With r2SCAN+rVV10, we obtain for the copper lead oxide Cu<sub>2</sub>PbO<sub>2</sub> (C2/c, No. 15) a formation energy per atom of -0.8 eV atom⁻¹. Calculations on Mg2BrI3 (Pm) with rVV10 yield a formation energy per atom of -1.5 eV atom⁻¹. Calculations on intermetallic Mo<sub>8</sub>Pd (I4/mmm, No. 139) with r2SCAN+SOC yield a formation energy per atom of 0.1 eV atom⁻¹. With SevenNet-0 (machine-learned potential), we obtain for Mn7Ir (I4/mmm) a formation energy per atom of 0.0 eV atom⁻¹. With MACE-MPA-0+D3(BJ) (machine-learned potential), we obtain for the silver zinc mercury iodide AgZnHgI<sub>5</sub> (P1, No. 1) a formation energy per atom of -0.6 eV atom⁻¹. With GGA-PBEsol, we obtain for MoPt<sub>2</sub>Se<sub>4</sub>Te<sub>2</sub> (C2/m, No. 12) (remark: doubtful: it includes the strain energy of another functional's geometry) a formation energy per atom of -0.2 eV atom⁻¹. Calculations on the hafnium sulfide HfS<sub>2</sub> (P2<sub>1</sub>/c, No. 14) with MACE-MPA-0 (machine-learned potential) yield a formation energy per atom of -1.5 eV atom⁻¹. With GGA-PBEsol, we obtain for Mg<sub>2</sub>AsH (R-3m, No. 166) a formation energy per atom of -0.4 eV atom⁻¹. Calculations on FeSeS (Pmn2<sub>1</sub>, No. 31) with PET-OMat-S (machine-learned potential) yield a formation energy per atom of -0.4 eV atom⁻¹. Calculations on the barium aluminum gallium telluride Ba<sub>2</sub>Al<sub>3</sub>GaTe<sub>8</sub> (P-42m, No. 111) with HSE yield a formation energy per atom of -1.0 eV atom⁻¹. With r2SCAN+SOC, we obtain for Cd<sub>4</sub>ZnS<sub>4</sub>Te (Imm2, No. 44) (remark: doubtful: it includes the strain energy of another functional's geometry) a formation energy per atom of -0.8 eV atom⁻¹. With r²SCAN, we obtain for the barium silver germanide BaAgGe<sub>3</sub> (I4mm, No. 107) a formation energy per atom of -0.3 eV atom⁻¹.